Calculated properties

Cu$_{3}$HfO$_{11}$Ta$_{3}$ (R$\bar{3}$c) by r²SCAN+U, harmonic → lowest q = 0 optical phonon wavenumber at the r2SCAN+U level (negative for an unstable mode) -15 cm^-1, r2SCAN+U wavenumber of the highest optical mode at Γ excluding the non-analytical term 875 cm^-1, min ω$_{ph}$(q) over cell-doubling q (r2SCAN+U, < 0 if imaginary) -15 cm^-1, largest imaginary phonon frequency (r2SCAN+U, reported as negative, 0 if none) -15 cm^-1, highest r2SCAN+U phonon frequency 885 cm^-1